Calculated properties

* cubic ordered PbSe$_{0.25}$S$_{0.75}$ [Pm$\bar{3}$m, no. 221]: GGA-PBE (remark: doubtful: the cell and its end members may not have kept one structure) enthalpy of mixing ΔH$_{mix}$ from the Fm$\bar{3}$m end members PbS and PbSe 9.868 meV/atom
* Pb2SeS [P4/mmm]: HSE (remark: doubtful: it includes the strain energy of another functional's geometry) enthalpy of mixing ΔH$_{mix}$ from the Fm$\bar{3}$m end members PbS and PbSe 11.70 meV/atom